First-principles data

HSE06 predicts that Ca2SnTe3(100) surface (No. 71) (film thickness 8.9 Å) has a mean nearest-neighbour distance of 3.010 Å, a film thickness measured between the outermost atomic centers of 7.116 Å and a shortest nearest-neighbor distance of 2.967 Å.
r2SCAN gives the (100) surface of Ti2Ni2Sn (P42/mnm) (6.7 Å film) a mean nearest-neighbour distance of 2.466 Å, a film thickness measured between the outermost atomic centers of 5.428 Å and a shortest nearest-neighbor distance of 2.369 Å.
HSE06 gives the (001) surface of KZrF5 (Immm) (4.6 Å film) a mean nearest-neighbour distance of 2.098 Å, a film thickness measured between the outermost atomic centers of 3.871 Å and a shortest nearest-neighbor distance of 1.935 Å.
PBEsol predicts that L10 CoNi(110) surface (film thickness 6.9 Å) has a mean nearest-neighbour distance of 2.368 Å, a film thickness measured between the outermost atomic centers of 5.053 Å and a shortest nearest-neighbor distance of 2.352 Å.
r2SCAN predicts that Ti5V7(10-10) surface (No. 164) (film thickness 12.9 Å) has a mean nearest-neighbour distance of 2.487 Å, a film thickness measured between the outermost atomic centers of 11.22 Å and a shortest nearest-neighbor distance of 1.951 Å.
HSE06 predicts that BaZnTiSe4(100) surface (No. 125) (film thickness 8.1 Å) has a mean nearest-neighbour distance of 2.538 Å, a film thickness measured between the outermost atomic centers of 6.925 Å and a shortest nearest-neighbor distance of 2.376 Å.
r2SCAN gives Y3Pd2Zn(10-10) surface (No. 164) (film thickness 12.8 Å) a mean nearest-neighbour distance of 2.903 Å, a film thickness measured between the outermost atomic centers of 11.46 Å and a shortest nearest-neighbor distance of 2.742 Å.
r2SCAN predicts that ScZnSn(100) surface (No. 62) (film thickness 13.3 Å) has a mean nearest-neighbour distance of 2.738 Å, a film thickness measured between the outermost atomic centers of 13.33 Å and a shortest nearest-neighbor distance of 2.637 Å.
r2SCAN predicts that Mo3Al8(100) surface (No. 12) (film thickness 13.5 Å) has a mean nearest-neighbour distance of 2.616 Å, a film thickness measured between the outermost atomic centers of 12.97 Å and a shortest nearest-neighbor distance of 2.540 Å.
PBEsol predicts that ordered Sr0.5Ca0.5AuSn(11-20) surface (No. 164) (film thickness 9.6 Å) has a mean nearest-neighbour distance of 2.879 Å, a film thickness measured between the outermost atomic centers of 7.658 Å and a shortest nearest-neighbor distance of 2.696 Å.
HSE06 predicts that the (10-10) surface of SrZnO2 (P3121) (16.3 Å film) has a mean nearest-neighbour distance of 2.035 Å, a film thickness measured between the outermost atomic centers of 15.30 Å and a shortest nearest-neighbor distance of 1.830 Å.
PBEsol gives a (100) film of ScNiSn (about 10 Å thick, with In for the outermost Sn) a mean nearest-neighbour distance of 2.564 Å, a thickness between the outermost atoms of 10.10 Å and a distance from a substituent to the closest unsubstituted atom of the slab of 2.538 Å.
r2SCAN predicts that Ti2Ag5(110) surface (No. 139) (film thickness 8.2 Å) has a mean nearest-neighbour distance of 2.815 Å, a film thickness measured between the outermost atomic centers of 6.269 Å and a shortest nearest-neighbor distance of 2.723 Å.
r2SCAN gives ScNi2Ge3(101) surface (No. 139) (film thickness 7.7 Å) a mean nearest-neighbour distance of 2.388 Å, a film thickness measured between the outermost atomic centers of 7.722 Å and a shortest nearest-neighbor distance of 2.242 Å.
PBEsol gives a (001) film of ScTiIr (about 8 Å thick (on the ordered crystal's own axes), with Y for the outermost Sc) a mean nearest-neighbour distance of 2.531 Å, a thickness between the outermost atoms of 6.945 Å and a distance from a substituent to the closest unsubstituted atom of the slab of 2.831 Å.
HSE06 gives HgZn2S3(11-20) surface (No. 156) (film thickness 7.8 Å) a mean nearest-neighbour distance of 2.325 Å, a film thickness measured between the outermost atomic centers of 6.694 Å and a shortest nearest-neighbor distance of 2.264 Å.
PBEsol predicts that the (100) surface of Zn2GaPN4 (I-4) (4.5 Å film) has a mean nearest-neighbour distance of 1.750 Å, a film thickness measured between the outermost atomic centers of 4.034 Å and a shortest nearest-neighbor distance of 1.584 Å.
HSE06 gives NaCuC2(110) surface (No. 123) (film thickness 7.9 Å) a mean nearest-neighbour distance of 1.756 Å, a film thickness measured between the outermost atomic centers of 5.478 Å and a shortest nearest-neighbor distance of 1.239 Å.
PBEsol gives a (100)-oriented film of dititanium carbide (Ti2C) (approximately 10 Å thick, with Ta on the outermost Ti sites) a mean nearest-neighbour distance of 2.095 Å, a thickness between the outermost atoms of 8.852 Å and a distance from a substituent to the closest unsubstituted atom of the slab of 2.068 Å.
PBEsol predicts that a (110)-oriented film of V4WRu (approximately 8 Å thick, with Fe on the outermost Ru sites) has a mean nearest-neighbour distance of 2.468 Å, a thickness between the outermost atoms of 6.339 Å and a distance from a substituent to the closest unsubstituted atom of the slab of 2.312 Å.
HSE06 gives the (100) surface of In2GaAl2Sb5 (I-4m2) (4.5 Å film) a mean nearest-neighbour distance of 2.671 Å, a film thickness measured between the outermost atomic centers of 3.458 Å and a shortest nearest-neighbor distance of 2.606 Å.
r2SCAN gives Pd5Al2(001) surface (No. 15) (film thickness 3.6 Å) a mean nearest-neighbour distance of 2.416 Å, a film thickness measured between the outermost atomic centers of 2.911 Å and a shortest nearest-neighbor distance of 2.318 Å.
PBEsol gives the (100) surface of Np2Pt2In (P4/mbm) (3.8 Å film) a mean nearest-neighbour distance of 2.751 Å, a film thickness measured between the outermost atomic centers of 2.128 Å and a shortest nearest-neighbor distance of 2.742 Å.
HSE06 predicts that ordered CaSe0.8Te0.2(001) surface (No. 87) (film thickness 11.9 Å) has a mean nearest-neighbour distance of 2.947 Å, a film thickness measured between the outermost atomic centers of 9.694 Å and a shortest nearest-neighbor distance of 2.909 Å.